Calculated properties

formula  space group  system  functional  remark  result
CsBaI3  #62  under uniaxial strain of -2.25% in the [001] direction  GGA-PBEsol  -  harmonic mean of the directional hole effective masses 0.978 m0; energy difference ΔE with respect to the unstrained lattice 0.492 meV/atom; axial stress under uniaxial loading (tensile positive) -0.128 GPa
W2Se3S  #8  (100) in-plane biaxial strain of +3%  GFN1-xTB (tight binding)  -  harmonic mean of the directional hole effective masses 0.568 m0; energy difference ΔE with respect to the unstrained lattice 20.46 meV/atom; mean in-plane stress (negative in compression) 5.721 GPa
ZnSnPbCl6  #149  fixed CdSnPbCl6 cell  GGA-PBE  doubtful  harmonic mean of the directional hole effective masses 0.734 m0
Cd3Bi2S2Cl8  #12  -  PBE+D3  -  harmonic mean of the directional hole effective masses 1.809 m0; GH 11.19 GPa; Young's modulus E in the Hill approximation 29.72 GPa; isotropic Poisson ratio (VRH) 0.328; aggregate compressional wave velocity VP 3.099 km/s